Computed values

When an N atom (bonded to 1 H at 1.01 Å and 3 Ga at 1.95 Å; bonded to the added H; 3.7 Å into the Al0.25Ga0.75N from the interface at the Ga face (0001) of GaN) at interstitial H (charge +1; 2.7 Å into the Al0.25Ga0.75N from the interface at the Ga face (0001) of GaN) in a stack of pseudomorphic Al0.25Ga0.75N layer on a GaN(0001) substrate is calculated with HSE06 ΔSCF (remark: atoms' shifts narrowly missed their lab check; one small model of the interface; the alloy is an ordered stand-in; includes this model's interface dipole), the ΔE_B(N 1s) with respect to the mean E_B inside the GaN without the defect is 1.18 eV.
We ran r²SCAN on the N-terminated rock-salt TaN(111) / fcc Al(111) junction (listed from the bottom up, matched at 13:16 surface cells, strained by up to 0.4%, each crystal's close-packed rows turned from the last one's by 14°) (remark: this method missed its lab check; an idealized interface) and found that its work of adhesion W_ad of the TaN (lower)/Al (upper) interface is 1.45 J/m².
When an isolated neutral Rb–Ba atom pair (lowest-energy state found, zero impact parameter, as a function of c.m. collision energy) is calculated with scalar-relativistic Hartree-Fock (remark: not checked against measurements), the r_min(E = 1 eV) is 3.284 angstrom, the r_min(E = 3 eV) is 2.648 angstrom, the r_min(E = 10 eV) is 2.119 angstrom, the r_min(E = 30 eV) is 1.707 angstrom, the r_min(E = 100 eV) is 1.308 angstrom and the r_min(E = 300 eV) is 0.980 angstrom.
We ran harmonic transition-state theory on optB88-vdW//rev-vdW-DF2 on the reaction Al(N(CH3)2)* + H* → Al* + HN(CH3)2* on Al-terminated Al3Ta(110) (remark: the same calculation in rev-vdW-DF2 missed its lab check on barriers; a lower minimum lies just before the saddle) and found that its base-10 logarithm of the per-site forward rate constant in s⁻¹ at 200 °C and unit coverages is 3.6, its base-10 logarithm of the per-site forward rate constant in s⁻¹ at 300 °C and unit coverages is 5.5 and its base-10 logarithm of the per-site forward rate constant in s⁻¹ at 400 °C and unit coverages is 6.8.
When HfCp(NMe2)3 adsorbed on chlorinated rutile TiO2(110), with 2.6 terminal Cl and 2.6 bridging Cl per nm² (molecularly adsorbed at 0.87 per nm²) is calculated with r2SCAN+rVV10 (remark: the gap nearly closes, so it's sensitive to the cell and method), the surface deformation energy is 0.22 eV, the deformation energy of the adsorbate is 0.15 eV, the interaction energy between the distorted adsorbate and distorted surface is -1.68 eV and the non-local dispersion part of the adsorption energy is -0.81 eV.
When N lattice sites left vacant at random in TiN (space group #225) (2.9 defects per 100 lattice sites, i.e. 6% of the N sublattice) is calculated with PBEsol, the typical N–N NN distance is 2.96 angstrom, the typical nearest-neighbor distance from N to Ti is 2.09 angstrom and the typical Ti–Ti NN distance is 2.91 angstrom.
When o-HfO2 (Pca2₁, polar) (coherent (nucleation-free) switching through Pbcm, oxygen shifting across the cation planes, (011) film, -3% biaxial strain) is calculated with PBEsol (remark: not checked against measurements), the ½ΔP on switching, c-axis component is 65.8 μC/cm².
When the reaction O-[C4H12NSi]* + WCl5 → O-WCl4* + [C4H12NSi]Cl at a full inhibitor layer of bis(dimethylamino)dimethylsilane (bound by SiMe2(NMe2)2 + H* → SiC4H12N* + C2H7N; 1.8 per nm²) on amorphous Al2O3 with 7.2 OH per 100 Å² of surface (A = 1.11 nm² per cell) is calculated with optB88-vdW//r2SCAN+rVV10 (remark: not checked against measurements; one patch of a glass that a learned potential made; the slab has a lower form), the final-state energy with products adsorbed, relative to reactants at infinite separation is -1.33 eV and the ΔE, separated reactants → separated products is -0.59 eV.
When the reaction O-WCl4* + GeH4 → O-WHCl3* + GeH3Cl (ligand swap with a co-reactant; following O-H* + WCl5 → O-WCl4* + HCl; the grafted W is bonded to one O and one OH of the surface) on SiO2(101) surface (α-cristobalite) bearing 4.9 OH/nm² as single silanols (A = 1.63 nm² per surface cell) is calculated with r2SCAN+rVV10, the TS distance between the W and H atoms that become bonded is 1.76 angstrom, the TS distance between the Ge and Cl atoms that become bonded is 2.53 angstrom, the d(H–Ge) at the TS (bond cleaved) is 2.02 angstrom, the d(W–Cl) at the TS (bond cleaved) is 2.46 angstrom and the lower bound on the TS imaginary frequency is 237 cm-1.
When F on C's site next to a vacancy of Si in 4H-SiC (space group P63mc) (4H polytype, charge +1, spin 1, on the hexagonal site of Si and the quasi-cubic site of C, about Cs symmetry, nucleus: Si with 4 C at 1.83 to 1.91 Å, 1.83 Å from the atom with the most spin, mean of 2 alike, the lower in isotropic coupling's size of 2 such) is calculated with HSE06 (remark: the isotropic part lacks core polarization), the ²⁹Si principal hyperfine coupling constant (smallest in magnitude) is 11.6 MHz, the median-magnitude eigenvalue of A(²⁹Si) is 12.3 MHz and the largest-magnitude principal component of A(²⁹Si) is 12.7 MHz.
When one impact of a neutral 25 eV He atom on bare W(100) (incident along the normal, on a line that passes 1.36 Å from W at the top and 1.23 Å from W 1.5 Å below the top, slab at 0 K) is calculated with r2SCAN molecular dynamics (remark: not checked against measurements; the slab is thin for this impact; one trajectory, not a mean), the kinetic energy of the transmitted He is 21.70 eV, the share of its energy that the transmitted He keeps is 86.8 %, the exit angle of the transmitted He (from the normal) is 26 degrees and the scattering angle of the transmitted He (from its incident direction) is 26 degrees.
When the (20-23) twinning boundary in the WC-type phase of WC is calculated with r²SCAN (remark: not checked against measurements), the ideal work of separation referenced to relaxed pristine surfaces is 5.54 J/m² and the bulk cleavage energy on the grain boundary planes is 8.89 J/m².
When a bilayer of GaSe-type Ga2SSe (Se-Ga-Ga-S from the bottom) on H-MoTe2 in AbA CbbC stacking (sites labeled bottom to top, uppercase for anions and lowercase for cations, strained to the same lattice parameter) is calculated with rev-vdW-DF2 with spin-orbit coupling (remark: not checked against measurements), the K-point valence band edge referenced to the upper vacuum level is -5.265 eV, the VBM weight on layer 1 from the bottom is 100 %, the VBM weight on layer 2 from the bottom is 0.00 %, the CBM energy at the K point referenced to the top-surface vacuum level is -4.437 eV, the CBM weight on layer 1 from the bottom is 100 % and the CBM weight on layer 2 from the bottom is 0.00 %.
We ran r2SCAN+rVV10 on the etch step *PtF3 + *F → PtF4(g) (the Pt is an adatom, and takes F from the terrace) on Pt(111) + 8.4 F nm⁻² (terrace) (surface area of 1.07 nm² per cell) (remark: not checked against measurements; the open-shell product is less sure) and found that its product desorption energy is 2.49 eV and its product desorption energy from the most stable adsorption geometry found is 2.69 eV.
When the dipolar dissociation (DD) channel e⁻ + TiOF2 → O⁻ + [TiF2]⁺ + e⁻ (gas phase) is calculated with ωB97M-V//ωB97X-D3(BJ) (remark: not checked against measurements; unsure, as CCSD(T) disagrees), the thermodynamic threshold (T = 0 K) is 12.88 eV.
We ran LAK on r2SCAN geometries on an O atom (bonded to 4 Zn; 3.11 Å from the defect) at an O vacancy (charge 0; the missing O was bonded to 1 In and 3 Zn; nearest metals Zn at 1.7 Å, Zn at 1.8 Å, Zn at 2.1 Å, In at 2.2 Å and Zn at 2.9 Å) in amorphous In-Zn oxide (In:Zn = 1:5) (remark: such values missed their lab check; a learned potential made the glass; it may ionize in a larger cell) and found that its ¹⁷O NMR quadrupolar coupling parameter C_Q is 2.34 MHz.
When an O atom (bonded to 2 In and 1 Ga at 1.83 to 2.19 Å) in amorphous indium gallium oxide with an atomic In:Ga ratio of 1:1 (melt-quench model no. 4, without defects) is calculated with r2SCAN with semicore states (remark: such values missed their lab check; a learned potential made the glass), the ¹⁷O NMR quadrupolar coupling parameter C_Q is 5.01 MHz.
We ran r2SCAN+rVV10 on the removal of one surface atom as H2O(g) on hydroxylated β-Ga2O3(010), with 5.8 terminal OH and 5.8 bridging OH per nm², after adsorbing 4.4 HCl per nm² (1.37 nm² cell) (remark: not checked against measurements; an upper bound) and found that its E_rem, lowest value among the sites found, any ligands sourced from the surface is 0.70 eV.
We ran DD-r2SCAN on Hg_Zr in monoclinic ZrO2 (space group #14) (total magnetic moment 0 μB for q = 0 and 1 μB for q = -1, metastable configuration at q = 0) (remark: one charge is never the lowest (negative U)) and found that its mass-weighted lattice relaxation ΔQ between the 0 and -1 charge states is 3.79 amu^½ Å and its peak atomic displacement for the 0/-1 charge-state pair is 0.29 angstrom.
When monoclinic (P21/c) Hf0.5Zr0.5O2 with Gd on 3.12% of the cation sites and F on 1.56% of the anion sites (stress-free, one quasi-random Zr16Hf15GdO63F cell) is calculated with PBEsol (remark: not checked against measurements), the relative energy with respect to the ferroelectric Pca2_1 phase is -52.4 meV per formula unit.
When the tetragonal (P42/nmc) phase of Hf0.5Zr0.5O2 doped with Fe on 12.5% of cation sites, with 3.12% of the O sites vacant for charge compensation (cell and ions relaxed to zero stress, single Hf14Zr14Fe4O62 SQS cell) is calculated with r²SCAN (remark: the same calculation in r2SCAN+rVV10 missed its lab check; the tetragonal cell is distorted, and is tetragonal only on average), the average low-frequency dielectric constant at constant strain is 27.5, the smallest principal static relative permittivity, strain-clamped is 23.4, the intermediate principal component of the static permittivity tensor (clamped) is 29.4 and the highest principal component of the static clamped-strain permittivity is 29.8.
When one impact of a neutral 25 eV Ar atom on clean Mo(110) (target at 0 K, bombarded at normal incidence, line of incidence 1.56 and 1.68 Å from two Mo atoms in the top surface plane, depth zero at the highest host atom, negative on the vacuum side) is calculated with r2SCAN molecular dynamics (remark: one trajectory, not a mean), the kinetic energy of the impinging particle at a simulation time of 1.2 fs is 25.03 eV, the kinetic energy of the impinging particle at a simulation time of 7.1 fs is 24.98 eV, the kinetic energy of the impinging particle at a simulation time of 13 fs is 24.62 eV, the kinetic energy of the impinging particle at a simulation time of 19 fs is 23.48 eV, the kinetic energy of the impinging particle at a simulation time of 25.3 fs is 19.55 eV and the kinetic energy of the impinging particle at a simulation time of 32.8 fs is 9.37 eV.
When the gas-phase dissociation Pt(MeCp)Me3⁺ → PtMe3⁺ + MeCp is calculated with ωB97M-V//ωB97X-D3(BJ) (remark: not checked against measurements), the 0 K dissociation energy is 2.30 eV.
We ran r²SCAN on the Frank partial at the edge of a vacancy-type faulted loop in BN (space group #216) (b = 1/3⟨111⟩, line direction ⟨110⟩, stacking fault on (111), lowest-energy core structure found, dislocation dipole array with core separation 12 Å) (remark: not checked against measurements) and found that its min. ΔV_Voronoi/V_bulk, N core is -9.1 % and its max[(V_Voronoi − V_bulk)/V_bulk] over atoms at the N core is 25.2 %.
When zinc impurity atoms dissolved in HfN (space group #225) (chemical-potential range limited by precipitation of the pure elements or by vacancies forming spontaneously, without other compounds as competing phases) is calculated with optB86b-vdW on r2SCAN geometries (remark: the same calculation in r2SCAN missed its lab check), the equilibrium E_a for Hf-vacancy-assisted diffusion from the ground-state site, Hf-rich is 5.39 eV, the activation energy for N-vacancy-mediated diffusion at equilibrium under Hf-rich conditions, referenced to the most stable site is 3.52 eV, the activation energy for Hf-vacancy-mediated diffusion at equilibrium under N-rich conditions, referenced to the most stable site is 3.73 eV and the equilibrium E_a for N-vacancy-assisted diffusion from the ground-state site, N-rich is 8.49 eV.
When gaseous Mo(PMe3) (name: (trimethylphosphine)molybdenum) is calculated with ωB97M-V//ωB97X-D3(BJ) (remark: not checked against measurements), the vertical photodetachment energy of the anion is 0.22 eV.
We ran r2SCAN + transition-state theory with r2SCAN vibrations on RhAl (space group #221) (Rh-rich by 0.2 at.%) (remark: this method missed its lab check on diffusion in compounds; a lower path may exist) and found that its Arrhenius activation energy of the Al net-transport diffusion coefficient (not the tracer one) at 300 °C is 2.20 eV, its base-10 logarithm of the net-transport diffusion coefficient of aluminum, as distinct from its tracer value, in cm²/s at 100 °C is -33.2, its base-10 logarithm of the net-transport diffusion coefficient of aluminum, as distinct from its tracer value, in cm²/s at 300 °C is -22.8, its base-10 logarithm of the net-transport diffusion coefficient of aluminum, as distinct from its tracer value, in cm²/s at 400 °C is -19.9, its diffusion prefactor D_0 for net transport of aluminum, not tracer is 0.0004 cm²/s and its activation volume for net-transport (non-tracer) diffusion of Al is 0.51 atomic volumes.
We ran LAK on r2SCAN geometries on an In atom (neighbours O at 2.09, 2.11, 2.11, 2.14 and 2.22 Å; nearest metal Zn at 3.15 Å; 2.44 Å from the defect) at an O vacancy (charge +1; the missing O was bonded to 2 In, 1 Ga and 1 Zn; nearest metals In at 2.4 Å, In at 2.4 Å, Zn at 2.5 Å, Ga at 2.7 Å and Ga at 3.2 Å) in amorphous In-Ga-Zn oxide (In:Ga:Zn = 2:1:3) (remark: not checked against measurements; a learned potential made the glass; it may ionize in a larger cell; the isotropic part lacks core polarization; this form is never the stable one in HSE06) and found that its ¹¹⁵In hyperfine tensor average (A_xx + A_yy + A_zz)/3 is 155 MHz, its principal hyperfine parameter A_ii of ¹¹⁵In (smallest in magnitude) is 150 MHz, its principal hyperfine parameter A_ii of ¹¹⁵In (second largest in magnitude) is 151 MHz and its largest-magnitude eigenvalue of the In-115 hyperfine matrix is 163 MHz.
When initially bare GaN(10-10), after adsorbing 18.3 F per nm² (0.99 nm² cell) is calculated with r2SCAN+rVV10 (remark: a rebuilt layer, which a real surface needn't reach), the mean Bader charge before modification of surface Ga bonded to 1 F of the added atoms is 1.65 e, the ⟨q_Bader⟩ after modification, surface Ga coordinated by 1 added F is 1.76 e, the average backbond length to N before the modification for surface Ga bound to 1 of the added F (intact backbonds only) is 1.931 angstrom and the d_bb(Ga–N), mean over intact back bonds, after modification, surface Ga bonded to 1 added F is 1.909 angstrom.
We ran r2SCAN+rVV10 on rescaled PBEsol geometries on the densely packed step exposing a triangular microfacet (step B) on the (111) facet of Rh (space group #225) (no reconstruction, monolayer-high, from the (221) vicinal surface with 7.7 Å wide terraces) (remark: this method missed its lab check; run without spin, though a magnetic state lies lower) and found that its step formation energy E_step per unit cell along the step is 502 meV and its step energy per unit length is 187.2 meV/Å.
We ran LAK on r2SCAN geometries on a Zn atom (bonded to 4 O at 1.91 to 2.15 Å) in amorphous In-Ga-Zn-O (In:Ga:Zn = 3:1:2) (melt-quench model no. 6, without defects) (remark: such values missed their lab check; a learned potential made the glass) and found that its C_Q(⁶⁷Zn) is -24.6 MHz.
When the gas-phase silylation reaction NbCl5 + SiH4 → Nb(SiH3)Cl4 + HCl is calculated with ωB97X-D3(BJ), the r(Nb–Cl) of the reacting bond in the first reactant is 2.30 angstrom, the Nb-Cl Mayer BO (reacting bond, reactant 1) is 1.13, the net charge on the Nb atom in reactant 1 by Hirshfeld partitioning is 0.74 e, the length of the reacting H–Si bond in the second reactant is 1.48 angstrom and the H-Si Mayer BO (reacting bond, reactant 2) is 0.96.